Computed values

Calculations on a tetragonal ZnGeP₂ (101)/cubic Li₂S (110) stack with r2SCAN+rVV10 with HSE06 band edges yield a valence band discontinuity ΔE_v (positive if higher in ZnGeP₂) of 1.34 eV and a conduction band discontinuity ΔE_c (positive if higher in ZnGeP₂) of -1.12 eV.
With r2SCAN+rVV10, we obtain for hexagonal LaZn₅ (10-10) on an orthorhombic Sr₂Nb₂O₇ (010) substrate a shortest nearest-neighbor distance across the interface of 2.09 Å and an interfacial dipole energy of -0.38 eV.
Calculations on a film of amorphous Y₀.₆Er₀.₄O₁.₅ on 4H-SiC with r2SCAN with hybrid band edges (remark: a learned potential made the glass; 4f levels left out) yield a hole injection barrier of 2.541 eV.
Calculations on Ta₃B₄ on top of AlGaSb₂ (110) with r2SCAN with HSE06 band edges (remark: this method failed its lab check) yield an n-SBH of 0.26 eV and a p-SBH of 0.58 eV.
With r2SCAN+rVV10, we obtain for trigonal TiSe₂ (0001) on a trigonal PbSb₂O₆ (11-20) substrate (remark: this method failed a lab check: work of separation) a work of separation per unit area of 0.29 J/m².
Calculations on Nb₂AlC on top of ZnO (0001) with r2SCAN with HSE06 band edges (remark: this method failed its lab check) yield an n-SBH of 0.01 eV and a p-SBH of 2.49 eV.
With r2SCAN+rVV10, we obtain for cubic MgAu (111) on an orthorhombic La₃TaO₇ (110) substrate a shortest nearest-neighbor distance across the interface of 1.90 Å and an interfacial dipole energy of 2.33 eV.
Calculations on LaNi5 on ZnO(000-1) with DFT (r2SCAN) yield an interface energy of -0.12 J/m².
Calculations on cubic NiSi₂ (111) on a rhombohedral AlF₃ (10-11) substrate with r2SCAN+rVV10 (remark: this method failed a lab check: work of separation) yield a work of separation per unit area of 0.38 J/m².
Calculations on hexagonal BN (0001) on a cubic Ni (111) substrate with r2SCAN+rVV10 (remark: an idealized interface; this method failed its lab check) yield a reciprocal of the relaxed-ion interface capacitance per unit area of -6.2 m²/F and a relaxed-ion interfacial contribution to the equivalent oxide thickness of -2.1 Å.
With r2SCAN+rVV10 with HSE06 band edges, we obtain for Mg (0001) on top of CeO₂ (111) an n-SBH of 0.62 eV.
Calculations on F-43m NbRuSb(110) on P21/m HfSe3(001) with r2SCAN+rVV10 with HSE06 band edges yield a valence band discontinuity ΔE_v (positive if higher in NbRuSb) of 0.49 eV and a conduction band discontinuity ΔE_c (positive if higher in NbRuSb) of 0.66 eV.
With r2SCAN+rVV10 with HSE06 band edges, we obtain for 1L PtSe₂/NiAl (110) (remark: this method failed a lab check: a barrier's change between two contacts, against spectra) an n-SBH of 1.025 eV and a p-SBH of 0.716 eV.
With DFT (r2SCAN), we obtain for the amorphous ZrO₂/crystalline TiAlN₂ interface, with 4.5 interfacial O atoms per nm² (remark: a learned potential made the glass; this method failed its lab check) a Φ_m,eff of 4.586 eV.
Calculations on a MoSi₂N₄/Mo₀.₂₅W₀.₇₅Te₂ van der Waals heterostructure with r2SCAN+rVV10 with HSE06 band edges (remark: this method failed a lab check: barrier for holes) yield a valence band discontinuity ΔE_v (positive if higher in Mo₀.₂₅W₀.₇₅Te₂) of 1.216 eV.
With DFT (r2SCAN), we obtain for Sc on GaAs(110) an interface energy of -2.79 J/m².
With r2SCAN+rVV10 with HSE06 band edges, we obtain for a film of hexagonal NbN (10-11) on tetragonal BaMoO₄ (101) (remark: this method failed a lab check: a barrier's change between two metals on one substrate) an n-SBH of 0.28 eV and a p-SBH of 5.25 eV.
With r2SCAN+rVV10, we obtain for Mg (0001) on top of Ti-terminated Ti₂SC (0001) an interface separation energy of 2.58 J/m², an adhesion work (no more than twice the surface energy of the metal) of 1.33 J/m², a Young–Dupré contact angle of 0 deg and an interfacial distance of 2.61 Å.
With r2SCAN+rVV10, we obtain for P212121 Ag2SiO3(001) on Imma Ca3GeO(100) a work of separation per unit area of 3.48 J/m², a shortest nearest-neighbor distance across the interface of 2.25 Å and an interfacial dipole energy of 1.78 eV.
Calculations on CaGe on top of Si (110) with r2SCAN with HSE06 band edges yield an n-SBH of 0.74 eV and a p-SBH of 0.38 eV.
Calculations on Gd₅Si₃ on top of Si (100), with S segregation with r2SCAN with HSE06 band edges (remark: this method failed its lab check; 4f levels left out) yield an n-SBH of 0.18 eV and a p-SBH of 0.94 eV.
With r2SCAN+rVV10 with HSE06 band edges, we obtain for Ir (001) on top of WO₃ (010) an n-SBH of 0.12 eV.
With r2SCAN+rVV10, we obtain for Nb (110) on top of V₂C (111) an interface separation energy of 4.29 J/m², an adhesion work (no more than twice the surface energy of the metal) of 4.29 J/m², a Young–Dupré contact angle of 43 deg and an interfacial distance of 1.49 Å.
Calculations on BL Sr₂FeO₃Br with r2SCAN+rVV10 yield a separation energy per unit area of 0.32 J/m², an interlayer shear force constant per unit area of 29.5 GPa/nm and a vertical separation Δz from the lower layer's top atom to the upper layer's bottom atom of 2.572 Å.
With DFT (r2SCAN), we obtain for a film of amorphous Sc₀.₆Ge₀.₄O₁.₇ on 4H-SiC (remark: a learned potential made the glass) a dielectric film density of 3.811 g/cc and a high-frequency dielectric constant of the insulator of 3.462.
With r2SCAN with HSE06 band edges, we obtain for the amorphous HfO₂/crystalline HfScN₂ interface (remark: a learned potential made the glass; doubtful) a p-SBH of 4.502 eV.
With r2SCAN+rVV10, we obtain for tetragonal WSi₂ (101) on a tetragonal CuGaS₂ (110) substrate a shortest nearest-neighbor distance across the interface of 2.14 Å and an interfacial dipole energy of 0.55 eV.
With r2SCAN with HSE06 band edges, we obtain for LaOs₂ on top of 4H-SiC (000-1) (remark: this method failed its lab check) an n-SBH of 1.33 eV and a p-SBH of 1.80 eV.
Calculations on a film of TaN (11-20) (P-62m) on tetragonal MgF₂ (100) with r2SCAN+rVV10 with HSE06 band edges (remark: this method failed a lab check: a barrier's change between two metals on one substrate) yield an n-SBH of 3.37 eV and a p-SBH of 6.26 eV.
With r2SCAN+rVV10 with HSE06 band edges, we obtain for Fm-3m SrF2(110) on P-43m Cu3TaTe4(110) a valence band discontinuity ΔE_v (positive if higher in SrF₂) of -4.58 eV and a conduction band discontinuity ΔE_c (positive if higher in SrF₂) of 2.86 eV.
Calculations on a BiI₃/GeSe van der Waals heterostructure with r2SCAN+rVV10 with HSE06 band edges yield a conduction band discontinuity ΔE_c (positive if higher in BiI₃) of -1.444 eV.
With r2SCAN with hybrid band edges, we obtain for a film of amorphous Dy₀.₉Si₀.₁O₁.₅₅ on SiGe (remark: a learned potential made the glass; this method failed its lab check; 4f levels left out) an electron injection barrier of 1.924 eV and a hole injection barrier of 2.821 eV.